1. SiClCH2CHCH2 adsorbed on Ni-terminated δ-Ni2Si(100) (axes b < a < c): rev-vdW-DF2 adsorbate Si–Cl bond length 2.21 Å